Calculated properties

With PBEsol, we obtain for HfTi5Si6 (Pmmm) (at 5 GPa) an average volume per atom of 14.2 Å³ per atom.

With PBEsol, we obtain for Mn6ZnInC2 (P4/mmm) a density of states within about 0.2 eV of the Fermi energy of 0.988 states/eV per atom, a DOS spin polarization near E_F of -39.87 % and a largest on-site spin moment of 1.859 μ_B.

Calculations on FeBC (P63mc) with PET-OMat-S (machine-learned potential) yield an average volume per atom of 7.8 Å³ per atom.

Calculations on AgTe (F-43m) with MS2 yield a density of states within about 0.2 eV of the Fermi energy of 0.788 states/eV per atom and an average band velocity magnitude at E_F of 6.153 10⁵ m/s.

Calculations on ordered GaSe0.75S0.25 (P3m1) with PBE+D3(BJ) yield an average volume per atom of 24.0 Å³ per atom.

With r²SCAN+D3(BJ), we obtain for CrI2 (P21) (biaxial ε_∥ = +3%, (010) plane) a net spin moment of 0.00 Bohr magnetons per atom.

With PBEsol, we obtain for ordered Mg0.5Cd0.25Zn0.25O (C2/m) a wavenumber of the lowest-lying optical phonon at the Brillouin zone centre (negative if imaginary) of 114.9 1/cm, a mean electronic dielectric constant ε_∞ of 4.369 and a n_avg (long-wavelength limit, mean over directions) of 2.090.

Calculations on ordered Ge0.5Sn2.5N4 (Pm) with PBE yield a ΔH_f of 0.30 eV atom⁻¹.